Calculated properties

HSE06 on r2SCAN geometries run on a-InGaZnO₄ (cooling rate 270 K/ps), Zn atom (neighbours O at 1.93, 1.94, 2.03 and 2.19 Å; nearest metal Ga at 2.87 Å; 2.46 Å from the defect) at an O vacancy (charge +1; the missing O was bonded to 1 In and 3 Zn; nearest metals In at 1.8 Å, Zn at 2.2 Å, Zn at 2.4 Å, Zn at 2.5 Å and Ga at 3.5 Å) (remark: not checked against measurements; a learned potential made the glass; it may ionize in a larger cell; the isotropic part lacks core polarization; this form is never the stable one in HSE06) finished: contact hyperfine coupling to the Zn-67 nucleus = 25.6 MHz, smallest-magnitude principal value of the ⁶⁷Zn hyperfine tensor = 22.2 MHz, intermediate-magnitude principal value of the ⁶⁷Zn hyperfine tensor = 23.9 MHz, largest-magnitude principal value of the ⁶⁷Zn hyperfine tensor = 30.9 MHz